DFT results

An oxygen self-interstitial (Oᵢ) in hafnium dioxide (HfO₂) (Pca2₁) was studied in r²SCAN with HSE06 band edges, where its unpaired electrons (charge +2) equals 0.00, its unpaired electrons (charge +1) equals 1, its unpaired electrons (charge 0) equals 0.00 and its unpaired electrons (charge -2) equals 0.00.
Within r2SCAN, the (100) surface of Heusler Co2ZrSn (Fm-3m) (ending in half a plane of Co over ZrSn) is found to have a surface energy of 2.29 J/m2.
A selenium-site vacancy (VSe) in γ-gallium monoselenide (R3m) (3a site at (0, 0, 0.48)) was studied in r²SCAN+rVV10 with HSE06 band edges, where its unpaired electrons (charge 0) equals 0.00, its unpaired electrons (charge -1) equals 1 and its unpaired electrons (charge -2) equals 0.00.
Aluminum on the magnesium site (AlMg) in cubic double perovskite barium magnesium tungstate was studied in HSE06 (remark: further charges may be stable), where its transition level above valence band (+1/0) equals 4.00 eV and its transition level below conduction band (+1/0) equals 0.32 eV.
Selenium on the phosphorus site (SeP) in P4 Ru1 Si4 (P1) (1a site at (0.34, 0.23, 0.76)) was studied in r²SCAN with HSE06 band edges, where its transition level above valence band (+1/-1) equals 1.94 eV and its transition level below conduction band (+1/-1) equals 0.31 eV.
A sulfur-site vacancy (VS) in Al1 As1 S1 Zn1 (R3m) was studied in DD-RSH-CAM (remark: further charges may be stable), where its transition level above valence band (+2/0) equals 0.97 eV, its transition level below conduction band (+2/0) equals 1.67 eV, its transition level above valence band (0/-2) equals 2.19 eV and its transition level below conduction band (0/-2) equals 0.46 eV.
Within r2SCAN, the (011) Cr3 Mn5 Ti4 surface (Amm2) (Ti₂Mn termination above 2 Mn) is found to have a work function of 4.02 eV.
Within r2SCAN, the (010) Ca2 N3 P1 surface (Cmce) (Ca termination above N) is found to have an outer atoms move out from slab middle (Ca) of -0.16 Å.